r2SCAN+rVV10 predicts that a (1 1 0) slab of Gd2Rh2Hg intermetallic [P4/mbm] has a WF of 3.7 eV.
r²SCAN gives Ti4SnSb (titanium tin antimonide) [P-6m2] an average volume per atom of 18 Å³ per atom.
r²SCAN gives a (6 0 -1) slab of Fe13Co2 intermetallic [C2/m] an E_surf of 2.6 J/m^2.
r²SCAN gives FeCo2 intermetallic [P4/mmm] a net magnetization of 2.2 Bohr magnetons per atom.
r²SCAN predicts that a (2 1 0) slab of AuGa intermetallic [Pnma] has a WF of 4.7 eV.
r²SCAN predicts that LiScSb (lithium scandium antimonide) [P4/nmm] has a relative total energy ΔE of the half-Heusler structure of 163 meV per atom.
HSE06 predicts that Cd(NH2)I [Pmma] has a calculated lowest direct bandgap of 3.63 eV.
r²SCAN gives Y3PSe2 [Immm] a net magnetization of 0.0 Bohr magnetons per atom.
r²SCAN predicts that a (1 1 4) slab of TiAl3 intermetallic [I4/mmm] has an E_surf of 1.8 J/m^2.
r²SCAN gives Ca2NH [R-3m] a bulk modulus K of 55 GPa.
r2SCAN+rVV10 predicts that Ca4Se3Cl2 [C2/m] has a bulk modulus K of 39 GPa.
r²SCAN predicts that Mg2Nb2O7 (magnesium niobium oxide) [P2_1/c] has a shear modulus G of 70 GPa and a Young's modulus E of 180 GPa.